## BeTa2O4 in Pmn21, no spin
r²SCAN results
theoretical density: 9.91 g/cm^3
cohesive energy (E_coh): 6.97 eV per atom